Simulation summary

Ni₂In₃ (space group P3̄m1), (0001) surface, 10.5-Å-thick slab | PW91 | density of states within about 0.2 eV of the Fermi level: 0.460 states/eV per atom
TiSiC₂ (space group R3m), boron substituting for carbon (next to 1 Si and 3 Ti), 1/14 substitution | DFT (PBE) (remark: doubtful: it includes the strain energy of another functional's geometry) | substitution energy: 2.36 eV
alpha-cristobalite silicon(IV) oxide, (001) surface, 7.0-Å-thick slab | PBE+D3(BJ) | ionization potential: 8.08 eV [experiment: SiO2 (amorphous): ionisation energy = 9.4 eV]
lithium gallium disulfide (space group R3m) | PET-OMat-S+D3(BJ) (machine-learned potential) | bulk modulus: 45 GPa
PdAu (space group R3̄m), (112̄0) surface, 7.1-Å-thick slab | DFT (PBEsol) | surface energy: 1.62 J/m2
MgCu2-type ZrV₂, cobalt substituting for vanadium, 1/16 substitution | SevenNet-0 (machine-learned potential) | substitution energy: -1.17 eV
LiBiS₂ (space group R3̄m) | r2SCAN meta-GGA | mean electronic relative permittivity: 8.681 | long-wavelength refractive index (mean over directions): 2.946
TaGa₂Al (space group I4̄m2), (100) surface, 3.8-Å-thick slab | DFT (PBE) (remark: doubtful) | work function: 3.83 eV
HfZrCu (space group I4mm), (100) surface, 4.7 Å film | DFT (PBE) | density of states within about 0.2 eV of the Fermi level: 1.313 states/eV per atom
InGaO3 (space group R-3), Zn substituting for Ga, 1 in 8 | MACE-MPA-0 (machine-learned potential) | substitution energy: 2.01 eV
Ti₂NbAl₉ (space group C2/m), hafnium substituting for titanium, 1/6 substitution | DFT (PBEsol) | lattice constant a: 9.421 Å | lattice constant b: 3.827 Å | lattice constant c: 11.48 Å | mean distance from the doped site to its 12 nearest neighbours: 2.848 Å | change in volume per atom: 0.977 %
Pb2SSe (space group R-3m), (11-20) surface, 4.3 Å film | DFT (PBE) | surface energy: 0.17 J/m2